Simulation summary

PBEsol, from the elastic constants gives Zr3Al3C5 in P-6m2 a longitudinal sound velocity v_l (polycrystalline average) of 8.88 km s⁻¹, a S-wave velocity V_S of the polycrystalline aggregate of 5.46 km s⁻¹ and a Debye temperature (T_D) derived from the elastic tensor of 782 K.

r²SCAN, from the elastic constants predicts that lithium antimonate (LiSbO3) in #12 has a longitudinal sound velocity v_l (polycrystalline average) of 5.42 km s⁻¹, a S-wave velocity V_S of the polycrystalline aggregate of 2.95 km s⁻¹ and a Debye temperature (T_D) derived from the elastic tensor of 408 K.

r²SCAN, from the elastic constants gives RhIrO4 in P21/c a longitudinal sound velocity v_l (polycrystalline average) of 6.66 km s⁻¹, a S-wave velocity V_S of the polycrystalline aggregate of 3.34 km s⁻¹ and a Debye temperature (T_D) derived from the elastic tensor of 496 K.

PBE, from the elastic constants gives PaUTi in #194 a longitudinal sound velocity v_l (polycrystalline average) of 4.10 km s⁻¹, a S-wave velocity V_S of the polycrystalline aggregate of 2.56 km s⁻¹ and a Debye temperature (T_D) derived from the elastic tensor of 307 K.

r²SCAN, from the elastic constants gives CaZrN2 in #166 a longitudinal sound velocity v_l (polycrystalline average) of 8.42 km s⁻¹, a S-wave velocity V_S of the polycrystalline aggregate of 5.17 km s⁻¹ and a Debye temperature (T_D) derived from the elastic tensor of 717 K.

r²SCAN+rVV10, from the elastic constants gives CsPaS3 in #221 a longitudinal sound velocity v_l (polycrystalline average) of 4.77 km s⁻¹, a S-wave velocity V_S of the polycrystalline aggregate of 2.65 km s⁻¹ and a Debye temperature (T_D) derived from the elastic tensor of 278 K.

PBE, from the elastic constants predicts that Gd2RuAl3 in P63/mmc has a longitudinal sound velocity v_l (polycrystalline average) of 4.93 km s⁻¹, a S-wave velocity V_S of the polycrystalline aggregate of 2.87 km s⁻¹ and a Debye temperature (T_D) derived from the elastic tensor of 350 K.

r²SCAN, from the elastic constants gives SrCaSn in Pnma a longitudinal sound velocity v_l (polycrystalline average) of 3.96 km s⁻¹, a S-wave velocity V_S of the polycrystalline aggregate of 2.36 km s⁻¹ and a Debye temperature (T_D) derived from the elastic tensor of 237 K.

r²SCAN, from the elastic constants predicts that PaCoGe in #216 has a longitudinal sound velocity v_l (polycrystalline average) of 4.66 km s⁻¹, a S-wave velocity V_S of the polycrystalline aggregate of 2.35 km s⁻¹ and a Debye temperature (T_D) derived from the elastic tensor of 287 K.

r²SCAN, from the elastic constants gives potassium tetrabromomercurate (K2HgBr4) in #227 a longitudinal sound velocity v_l (polycrystalline average) of 2.45 km s⁻¹, a S-wave velocity V_S of the polycrystalline aggregate of 1.04 km s⁻¹ and a Debye temperature (T_D) derived from the elastic tensor of 104 K.

PBEsol, from the elastic constants predicts that MoTc4N3 in P-6m2 has a longitudinal sound velocity v_l (polycrystalline average) of 7.78 km s⁻¹, a S-wave velocity V_S of the polycrystalline aggregate of 4.28 km s⁻¹ and a Debye temperature (T_D) derived from the elastic tensor of 643 K.

r²SCAN, from the elastic constants predicts that RbZr2HTe2 in #123 has a longitudinal sound velocity v_l (polycrystalline average) of 3.60 km s⁻¹, a S-wave velocity V_S of the polycrystalline aggregate of 2.11 km s⁻¹ and a Debye temperature (T_D) derived from the elastic tensor of 227 K.